Crystal, System, Theory, Remark, Result
hydroxylated (-111) surface of monoclinic HfO2 with 2.3 terminal and 2.3 bridging OH groups per nm², "Zr atom (bonded to 3 N and 5 C) of intact adsorbed ZrCp(NMe2)3, coverage 0.76 per nm²", r2SCAN ΔSCF on r2SCAN+rVV10 geometries, "its lab check passed, but had no case like this; its calibration, in a metal, may not carry over; less sure for a transition metal in a compound", "core-level Zr 3d5/2 binding energy (from the vacuum level of the adsorbate-free surface, calibrated to one measured line) 186.18 eV"
amorphous 1:1:2 indium-gallium-zinc oxide, "O atom (neighbours Zn at 1.83 Å (which has 3 O), Zn at 1.92 Å (4 O), In at 2.10 Å (4 O); 3.96 Å from the defect) at an O vacancy holding one H (charge -1; as H on metal; the missing O was bonded to 3 In and 1 Zn; nearest metals Zn at 1.9 Å, In at 2.2 Å, In at 2.6 Å, In at 3.1 Å and Zn at 3.7 Å)", r2SCAN ΔSCF, "not checked against measurements; a learned potential made the glass; metals trap two of the electrons, and in HSE06 such forms are almost never as stable as charge +1; includes a lasting rearrangement of the glass; without the cell's charged background, about 0.2 eV higher per unit of positive charge", core-level O 1s binding-energy shift (relative to its element's mean in the defect-free film) -0.98 eV
aqueous equilibrium [WO2F(OH)2(H2O)]⁻ ⇌ [WO3F(OH)]²⁻ + H2O + H⁺, -, ωB97M-V/SMD//B3LYP-D4 with 12 explicit outer waters, this method missed its lab check; the method's mean absolute error on like measurements is 1.6 log units, pKa at 25 °C 9.6; standard Gibbs energy of reaction at 25 °C 54.5 kJ/mol
SiH2I2/C54-TiSi2(111) (Si-terminated), -, rev-vdW-DF2, "a pose with a barely broken bond is lower; some starts fell apart, so it may be short-lived", shortest bond from adsorbate I to surface Ti 3.19 Å; longest I-Si bond length within the adsorbate 2.51 Å; Si-H bond length within the adsorbate 1.49 Å
amorphous phase of InGaZnO4 (3 K/ps quench), "In atom (bonded to 5 O; 3.21 Å from the defect) at interstitial H (charge -1; as a hydroxyl; nearest metals Ga at 2.4 Å, Ga at 2.4 Å, Zn at 2.5 Å, In at 3.1 Å and In at 3.2 Å)", HSE06 on r2SCAN geometries, "such values missed their lab check, which had only other elements; a learned potential made the glass; metals trap two of the electrons, and in HSE06 such forms are almost never as stable as charge +1; includes a lasting rearrangement of the glass; the sign means little, as η is near 1", quadrupole coupling C_Q of ¹¹⁵In 112 MHz
reaction MoCp2* + O* → Mo(cyclo[CCHCHCHCH])(Cp)* + OH* on Mo(321), -, RPBE//rev-vdW-DF2, this method puts whole depositions too far uphill, reaction energy (each species adsorbed separately) -0.35 eV
"2-atom Ta cluster on bare θ-TaN(0001), ending in Ta", lowest flat-lying form, DFT-PBEsol, -, shortest Ta-Ta distance within the cluster 2.42 Å; shortest distance to a surface Ta atom 2.54 Å; net Bader charge on the cluster -0.33 e; net Hirshfeld spin moment on the cluster 0.0 μB; adhesion energy against the free cluster frozen in this shape (positive if bound) 11.00 eV
"aqueous reaction Si(NH2)2F-NHSiH3 + HF2⁻ (Si–N scission, SiN_x cluster model)", "2 further explicit waters, etchant at 1 mol/L, associative path", ωB97M-V/C-PCM//B3LYP-D4, "this method missed its lab check; probably overstates the barrier, as another protonated group would leave first; ωB97M-V's Si-N barriers are far below those from measured etch rates", "Gibbs energy barrier at 25 °C (largest rise from the reactants or any minimum reached first) 60.6 kJ/mol; log10 of the Eyring rate per bond in s⁻¹ (25 °C, 1 mol/L of etchant) 2.2"